{"compound": "amorphous InGaZnO4 quenched at 3 K/ps", "system": "Ga atom (bonded to 4 O; 2.86 Å from the defect) at interstitial H (charge -1; as a hydroxyl; nearest metals Ga at 2.3 Å, Ga at 2.5 Å, In at 2.7 Å, In at 2.9 Å and Ga at 2.9 Å)", "method": "LAK on r2SCAN geometries", "remark": "such values missed their lab check; a learned potential made the glass; it may ionize in a larger cell; metals trap two of the electrons, and in HSE06 such forms are almost never as stable as charge +1; includes a lasting rearrangement of the glass", "⁷¹Ga QCC (C_Q) [MHz]": 21.7}
{"compound": "amorphous 5:1:6 indium-gallium-zinc oxide", "system": "Ga atom (bonded to 4 O at 1.85 to 1.89 Å), quenched structure 3, no defects", "method": "LAK on r2SCAN geometries", "remark": "such values missed their lab check; a learned potential made the glass", "⁷¹Ga QCC (C_Q) [MHz]": 22.5}
{"compound": "amorphous 1:2:1 indium-gallium-zinc oxide", "system": "Ga atom (bonded to 4 O; 2.83 Å from the defect) at an O vacancy holding one H (charge +1; as H on metal; the missing O was bonded to 1 In, 1 Ga and 1 Zn; nearest metals Ga at 1.8 Å, In at 2.1 Å, Zn at 2.5 Å, Ga at 2.8 Å and Zn at 3.4 Å)", "method": "HSE06 on r2SCAN geometries", "remark": "such values missed their lab check; a learned potential made the glass", "⁷¹Ga QCC (C_Q) [MHz]": 21.5}
{"compound": "amorphous Ga2O3", "system": "Ga atom (bonded to 4 O; 3.52 Å from the defect) at an O vacancy (charge +2; the missing O was bonded to 3 Ga; nearest metals Ga at 2.6 Å, Ga at 2.8 Å, Ga at 2.8 Å, Ga at 3.0 Å and Ga at 3.2 Å)", "method": "HSE06 on r2SCAN geometries", "remark": "such values missed their lab check; a learned potential made the glass; the sign means little, as η is near 1", "⁷¹Ga QCC (C_Q) [MHz]": 6.4}
{"compound": "amorphous 1:3:2 indium-gallium-zinc oxide", "system": "Ga atom (bonded to 4 O at 1.81 to 1.89 Å) (the lower in coupling of 2 such), quenched structure 4, no defects", "method": "LAK on r2SCAN geometries", "remark": "such values missed their lab check; a learned potential made the glass; the sign means little, as η is near 1", "⁷¹Ga QCC (C_Q) [MHz]": 13.8}
{"compound": "a-In-Ga-O (cation ratio In:Ga = 1:5)", "system": "Ga atom (neighbours O at 1.88, 1.88 and 1.90 Å; H at 1.53 Å; nearest metal Ga at 2.93 Å; 1.53 Å from the defect) at interstitial H (charge -1; as H on metal; nearest metals Ga at 1.5 Å, Ga at 2.8 Å, Ga at 3.1 Å, Ga at 3.3 Å and In at 3.4 Å)", "method": "HSE06 on r2SCAN geometries", "remark": "such values missed their lab check; a learned potential made the glass; usually not the lowest form at this charge", "⁷¹Ga QCC (C_Q) [MHz]": -27.9, "ηQ": 0.65}
{"compound": "amorphous 1:1:2 indium-gallium-zinc oxide", "system": "Ga atom (bonded to 6 O; 3.67 Å from the defect) at an O vacancy holding one H (charge -1; as H on metal; the missing O was bonded to 1 In, 1 Ga and 2 Zn; nearest metals Zn at 1.9 Å, Zn at 1.9 Å, In at 2.5 Å, Ga at 2.9 Å and In at 3.4 Å)", "method": "HSE06 on r2SCAN geometries", "remark": "such values missed their lab check; a learned potential made the glass; it may ionize in a larger cell; metals trap two of the electrons, and in HSE06 such forms are almost never as stable as charge +1; includes a lasting rearrangement of the glass", "⁷¹Ga QCC (C_Q) [MHz]": 18.6}
{"compound": "amorphous 4:2:3 indium-gallium-zinc oxide", "system": "Ga atom (bonded to 4 O; 2.19 Å from the defect) at interstitial H (charge -1; as a hydroxyl; nearest metals Ga at 2.2 Å, Zn at 2.2 Å, Ga at 2.5 Å, Zn at 2.6 Å and In at 3.1 Å)", "method": "LAK on r2SCAN geometries", "remark": "such values missed their lab check; a learned potential made the glass; metals trap two of the electrons, and in HSE06 such forms are almost never as stable as charge +1; includes a lasting rearrangement of the glass", "⁷¹Ga QCC (C_Q) [MHz]": 12.6}